At the PBEsol level, a sheet of GeSb2SeTe3 (+0.5% uniaxial strain along a shortest lattice vector) shows a mean nearest-neighbor separation of 2.912 angstrom, a height difference Δz between the highest and lowest atoms of 10.61 angstrom, a shortest Te–neighbor distance in the first coordination shell of 2.780 angstrom, a maximum distance from Te to its first-shell neighbors of 3.177 angstrom and an in-plane lateral strain of -0.131 %.
According to PBE, the manganese gold phosphide MnAuP (P$\bar{6}$2m, no. 189) (on the lattice of MnNiP) has a mean nearest-neighbor separation of 2.202 angstrom and a mean distance between the gold site and the 4 closest atoms of 2.254 angstrom.
At the PBE level, the lithium cobalt chloride Li$_{2}$CoCl$_{4}$ (Cmmm, no. 65) (-4.5% biaxial strain in the (001) plane, other dimensions held) shows a mean nearest-neighbor separation of 2.427 angstrom, a shortest Co–neighbor distance in the first coordination shell of 2.400 angstrom and a maximum distance from Co to its first-shell neighbors of 2.444 angstrom.
According to PBE, TiVO4 (Pc) (+1.5% uniaxial strain along [001], other dimensions held) has a mean nearest-neighbor separation of 1.850 angstrom, a shortest V–neighbor distance in the first coordination shell of 1.847 angstrom and a maximum distance from V to its first-shell neighbors of 2.062 angstrom.
According to PBEsol, Hf$_{2}$Ag intermetallic (I4/mmm, no. 139) (on the lattice of Hf2Cu) has a mean nearest-neighbor separation of 2.852 angstrom and a mean distance between the silver site and the 12 closest atoms of 2.946 angstrom.
At the LDA level, MnCrGa$_{2}$ intermetallic (Fm$\bar{3}$m, no. 225) (+1.5% shear strain between [110] and [001]) shows a mean nearest-neighbor separation of 2.509 angstrom, a shortest Cr–neighbor distance in the first coordination shell of 2.511 angstrom and a maximum distance from Cr to its first-shell neighbors of 2.544 angstrom.
According to PBE, cuprous nitride (Cu$_{3}$N) (P6$_{3}$22, no. 182) (on the lattice of Ni3N) has a mean nearest-neighbor separation of 1.930 angstrom and a mean distance between the copper site and the 2 closest atoms of 1.930 angstrom.
According to PBEsol, the scandium iron antimonide Sc$_{6}$FeSb$_{2}$ (P$\bar{6}$2m, no. 189) (-3% biaxial strain in the (0001) plane, other dimensions held) has a mean nearest-neighbor separation of 2.742 angstrom, a shortest Fe–neighbor distance in the first coordination shell of 2.567 angstrom and a maximum distance from Fe to its first-shell neighbors of 2.567 angstrom.